DFT results

Hf2PtNi3Al2 [P3m1]
functional: HSE06
remark: doubtful: it includes the strain energy of another functional's geometry
ΔE_f: -0.85 eV atom⁻¹